r2SCAN+rVV10 run on GeCl4 on bare NiSi(010), Miller indices referred to the Pnma cell with b as the short axis, molecular adsorption, coverage 0.89 nm⁻² (remark: partly dissociated, with a bond stretched by over 18%; the thin slab distorts; the surface is metastable, as it has a lower form; at best metastable, as a reacted form is lower in r2SCAN+rVV10) finished: shortest Ge-Si bond length between adsorbate and surface = 2.51 Å, shortest Cl-Ni bond length between adsorbate and surface = 2.29 Å, shortest Cl-Si bond length between adsorbate and surface = 2.23 Å, largest adsorption-induced change in Ge-Cl bond length = 0.439 Å